Computed values

calcium fluoroberyllate (CaBeF4) (I41/amd, No. 141) was studied in HSE06 hybrid DFT, where its computed least direct gap equals 10.37 eV. Within r2SCAN meta-GGA, InNV2 (P63/mmc, No. 194) is found to have a net magnetic moment of 0.0 μB per atom. MoO9W2 (Cmm2, No. 35) was studied in r2SCAN meta-GGA, where its volume equals 15 Å³ per atom. Within HSE06 hybrid DFT, GaIr3Se5 (Pmn21) is found to have a computed band gap of 0.8 eV. F6MoNaNi (P42nm, No. 102) was studied in r²SCAN+U (remark: the magnetic order is undecided), where its net magnetic moment equals 0.1 μB per atom. Within r²SCAN+rVV10, CuLi2N (Cmcm, No. 63) is found to have a formation energy of -0.4 eV per atom. YAsSe (P4/nmm) was studied in r2SCAN meta-GGA, where its formation energy equals -1.6 eV per atom. Within r²SCAN+rVV10, EuSe3Si (P21, No. 4) is found to have a formation energy of -1.2 eV per atom. Within r2SCAN meta-GGA, Br3RbSc (P63/mmc, No. 194) is found to have a density of 3.87 g/cm³, a cohesive energy of 3.63 eV/atom and a states at Fermi level of 0.36 per eV per atom. Au2GdMg (P4/mmm, No. 123) was studied in DFT (PBE), where its formation energy equals -0.7 eV per atom. LiInSe2 (Pna21) was studied in HSE06 hybrid DFT, where its computed least direct gap equals 2.62 eV. Measurements on it find a band gap of 2.85 eV. Within r2SCAN meta-GGA, MgN4Nb2Ti (Pnnm, No. 58) is found to have a formation energy of -1.5 eV per atom.